1. CdSnS2 (space group #160), ε_[1-100] = +1.5%, uniaxial: LDA (VWN) (remark: doubtful) me* 0.38 mₑ